Computed values

HSE06 ΔSCF on r2SCAN geometries predicts that a Hf_Al-Sr_La pair in rhombohedral LAO (R-3c) (charge 0, atom: O with 1 Al at 1.85 Å, 1 Hf at 2.01 Å, 3 La at 2.53 to 2.99 Å and 1 Sr at 2.79 Å, 2.0 Å from the defect) (remark: such values missed their lab check) has an E_B(O 1s) − E_B(O 1s, perfect crystal) of 0.29 eV.
HSE06 hybrid DFT predicts that Sb on Ge's site next to a vacancy of Ge in rutile GeO2 (P42/mnm) (charge -2, spin 1/2, about C1 symmetry, nucleus: O with 2 Ge at 1.77 to 1.78 Å, 2.94 Å from the atom with the most spin) has a smallest-magnitude principal value of the ¹⁷O hyperfine tensor of -3.59 MHz, a ¹⁷O principal hyperfine coupling constant (middle by magnitude) of -3.68 MHz, a ¹⁷O principal hyperfine coupling constant (largest in magnitude) of -12.6 MHz and an A_iso^core(¹⁷O) of 2.20 MHz.
PBEsol on HSE06 geometries predicts that the point defect Agᵢ in monoclinic hafnia (charge 0, spin 1/2, about C1 symmetry, nucleus: O with 3 Hf at 2.03 to 2.15 Å, 2.56 Å from the atom with the most spin) (remark: this charge is never the stable one) has a Fermi contact hyperfine coupling a_iso of ¹⁷O of -7.97 MHz, an anisotropic ¹⁷O hyperfine coupling constant b (A∥ = a + 2b) of -6.86 MHz and a Voronoi spin population of the atom of 0.055 electrons.
ωB97M-V//ωB97X-D3(BJ) predicts that the gas-phase dissociative ionization e⁻ + Co(CO)2(NO)(py) → Co(CO)(NO)(py)⁺ + CO + 2 e⁻ (py: pyridine) (remark: not checked against measurements; far from the other functionals; spin-contaminated) has a thermochemical threshold at 0 K of 7.22 eV.
r2SCAN+rVV10 with HSE06 band edges + a hydrogenic model with r2SCAN's band mass gives the point defect Bᵢ in rock-salt lead(II) selenide (Fm-3m) (under the most favourable growth conditions for the dopant, Δμ_B = 0 eV relative to the elemental phase) (remark: a lower state may be missing; not checked against measurements) a defect formation energy of the 0 charge state for E_F at the valence band edge of 3.42 eV.
r2SCAN meta-GGA gives Cr at the Mo(110)/TiN(111) coincidence interface with Ti-terminated TiN (areal solute density 1/0.98 nm⁻², commensurate 14:13 surface cells, θ = 0.8°, ε(TiN) = 0.2%, -2.7%) (remark: not checked against measurements; an idealized interface, with no sites tried inside the TiN) a solute binding energy at the most stable site relative to a substitutional site in bulk Mo, negative if bound of -0.06 eV.
r2SCAN meta-GGA predicts that the 12 O atoms (those within 4 Å of the defect) at an O vacancy (charge +2; the missing O was bonded to 1 In and 2 Ga; nearest metals Ga at 2.1 Å, Ga at 2.3 Å, In at 2.4 Å, Ga at 3.1 Å and Ga at 3.2 Å) in amorphous In-Ga oxide (In:Ga = 1:5) (remark: not checked against measurements; a learned potential made the glass; includes a lasting rearrangement of the glass; without the cell's charged background, about 0.2 eV higher per unit of positive charge) has an average defect-induced change in the initial-state O 1s binding energy of the same atoms of 0.11 eV.
r2SCAN+rVV10 predicts that the reaction O-Ni(iPr-amd)* + H2 → O-NiH* + HiPr-amd (co-reactant's ligand exchange; following O-H* + Ni(iPr-amd)2 → O-Ni(iPr-amd)* + HiPr-amd; the grafted Ni is bonded to one O and one OH of the surface; iPr-amd = N,N'-diisopropylacetamidinato) on hydroxylated α-cristobalite SiO₂(101) with 4.9 single silanols per nm² (slab model with a 1.63 nm² lateral cell) (remark: the reference surface isn't in its lowest form; the reference surface relaxed to a lower form; the surface has already gained unpaired spins) has a ZPE contribution to the adsorption energy of the precursor state before reaction of 0.05 eV.
r2SCAN+rVV10 gives layered hexagonal GaN alloyed with Be and Hf (16.7% and 16.7% of the cation sublattice, respectively), flat layers imposed (unstressed, disorder represented by a single Ga₃₂Be₈Hf₈N₄₈ quasirandom cell) a Ga effective coordination number of 3.6, an average bond length of Ga of 1.941 Å, a Be effective coordination number of 3.0, an average bond length of Be of 1.758 Å, a Hf effective coordination number of 4.3 and an average bond length of Hf of 2.071 Å.
DD-r2SCAN gives Y on Al's site next to Zn on Al's site in α-Al2O3 (R-3c) (in its lowest form at each charge) (remark: not checked against measurements) a P_min (q = -1, E_F at VBM), lowest principal value of the elastic dipole tensor P_ij (P > 0 for expansion) of 21.3 eV, a middle eigenvalue of the elastic dipole tensor, charge state -1, E_F at the valence band maximum (positive for lattice expansion) of 37.3 eV and a highest elastic dipole principal value for the defect with charge -1, Fermi level at the top of the valence band (expansion positive) of 41.9 eV.
harmonic transition-state theory on r2SCAN+rVV10//rev-vdW-DF2 gives the reaction H2* → 2 H* on Si-terminated PtSi(011) (axes b < a < c) precovered with 6.3 Cl per nm² (1.58 nm² cell) (remark: the same calculation in rev-vdW-DF2 missed its lab check on clean surfaces' barriers; the surface itself rearranges) a log10 of the forward rate constant in s⁻¹ at 200 °C of 3.8, a log10 of the forward rate constant in s⁻¹ at 300 °C of 4.7, a log10 of the forward rate constant in s⁻¹ at 400 °C of 5.3, a log10 k_b (s⁻¹ per site, unit coverages) at 300 °C of 7.1 and a log₁₀ of the reaction probability per gas-surface collision at 300 °C, without blocking by the layer of -6.6.
HSE06 hybrid DFT gives C on O's site with added H near the interface of amorphous HfO2 on amorphous InGa3Zn2O8 (6.8 Å into the amorphous InGa3Zn2O8 from interface 2) (remark: one site in one model) a net magnetic moment (spin only) in charge state +2 of 1 Bohr magnetons and a maximum on-site spin moment from Hirshfeld partitioning, on C, charge state +2 of 0.33 Bohr magnetons.
r2SCAN ΔSCF on r2SCAN+rVV10 geometries gives an S atom (bonded to H and C, and to Ge of the surface) of intact adsorbed BuSH on clean (100) surface of germanium with p(2×2) ordering of buckled dimers (θ = 0.78 nm⁻²) (remark: not checked against measurements; less sure, as electrons probably drifted into a level that the hole pulls down) a core-level S 2p3/2 binding-energy shift (relative to S bonded to H and C in gaseous BuSH) of -0.06 eV and a final-state (screening) part of the S 2p3/2 shift (relative to S bonded to H and C in gaseous BuSH) of -2.61 eV.
harmonic transition-state theory on RPBE//rev-vdW-DF2 gives the reaction Ru(Me-amd)2(CO)2* → Ru(Me-amd)(CO)2* + Me-amd* on Ru/Si-terminated CsCl-type RuSi(110) (Me-amd: N,N'-dimethylacetamidinate) (remark: the path may rise further; only an estimate, as no saddle converged) a log10 k_b (s⁻¹ per site, unit coverages) at 300 °C of -12.6 and a log₁₀ of the surface reaction probability per collision from the gas phase at 300 °C of -27.4.
RPBE on rescaled r2SCAN geometries predicts that an unsupported Ø 0.8 nm nanowire with [110] axial orientation, made of diplatinum silicide (Pt₂Si) (I4/mmm) (modeled as a periodic Pt₁₂Si₆ cell of 18 atoms) (remark: not checked against measurements) has an energy per atom relative to the bulk crystal at 0 K of 0.678 eV atom⁻¹ and an excess energy normalized by the nominal surface area at 0 K of 1.37 J m-2.
r2SCAN meta-GGA predicts that the (0001) surface of V2AlC (P63/mmc) (MAX-phase structure, 26.2 Å slab, relaxed in the 1×1 cell, cut between atomic planes 2.15 Å apart, with V outermost on one side and Al on the other) (remark: r2SCAN probably overstates the clean faces' magnetism) has a vacuum work function (on the side cut with V outermost) of 4.77 eV and a vacuum work function (on the side cut with Al outermost) of 4.19 eV.
ωB97X-D3(BJ) predicts that gaseous SiHI2NHC(CH3)3 has a total dipole moment of 2.85 D.
TASK predicts that an O-vacancy–2H complex near the interface of an Al₂O₃ overlayer on Ge(001) (depth 0.4 Å into a-Al₂O₃ above interface 1, the upper Ge(001) face) (remark: one site in one model; one charge is only metastable; the same calculation in HSE06 missed its lab check) has a Fermi energy relative to the Ge VBM at which charge states -1 and -2 are equally stable of 0.93 eV.
r2SCAN ΔSCF on r2SCAN+rVV10 geometries predicts that a Ga atom (in CH5GaN; bonded to N and C, and to 2 N of the surface) of the adsorbed product of the step N-GaMe2* + NH3 → N-GaMe(NH2)* + CH4 (earlier: GaMe3 binds at N-H and loses Me as CH4) on GaN (10-10) face with all top gallium sites singly occupied by NH₂ and all top nitrogen sites singly occupied by hydrogen (θ = 1.01 nm⁻²) (remark: its lab check passed, but had no case like this; its calibration, in a metal, may not carry over; the product may have lower forms) has a Ga 2p3/2 BE (vs. E_vac of the adsorbate-free surface, one-point calibration to experiment) of 1121.09 eV.
r2SCAN with semicore states gives a Ga atom (bonded to 4 O at 1.79 to 1.89 Å) (the lower in coupling of 2 such) in amorphous Ga-Zn oxide (Ga:Zn = 2:1) (defect-free, quenched sample 3) (remark: such values missed their lab check; a learned potential made the glass; the sign means little, as η is near 1) a nuclear quadrupole coupling constant C_Q of ⁷¹Ga of -23.6 MHz.
r2SCAN meta-GGA gives an O atom (bonded to 2 In and 1 Ga; 3.56 Å from the defect) at an O vacancy (charge +2; the missing O was bonded to 2 In and 1 Ga; nearest metals In at 2.1 Å, Ga at 2.2 Å, In at 2.5 Å, In at 2.9 Å and In at 3.1 Å) in amorphous In-Ga-O with In:Ga = 1:2 (remark: such values missed their lab check; a learned potential made the glass; includes a lasting rearrangement of the glass) an electric quadrupole coupling constant C_Q of the O-17 nucleus of 5.50 MHz and an asymmetry parameter η of the electric field gradient tensor of 0.18.
rev-vdW-DF2 gives the decomposition of surface Ir(acac)(CO)₂ to Ir(acac)(CO)* and adsorbed CO on Ir(100) (acac: acetylacetonate) (remark: this method puts whole depositions too far uphill) a reaction energy relative to isolated adsorbed species, without coadsorbate interactions of -0.73 eV.
r2SCAN + transition-state theory gives interstitial H in amorphous In2O3 (in cells of 150 atoms) (150-atom supercell, sample 2) (remark: a learned potential made the glass; not checked against measurements) an isotope ratio of diffusion coefficients D_H/D_D at T = 100 °C of 1.5, an isotope ratio of diffusion coefficients D_H/D_D at T = 200 °C of 1.4, an isotope ratio of diffusion coefficients D_H/D_D at T = 300 °C of 1.4 and an isotope ratio of diffusion coefficients D_H/D_D at T = 400 °C of 1.3.
ωB97M-V//ωB97X-D3(BJ) predicts that gaseous Sn(iPr-amd) (name: (N,N'-diisopropylacetamidinato)tin) (remark: not checked against measurements) has an EA_ad of 0.13 eV.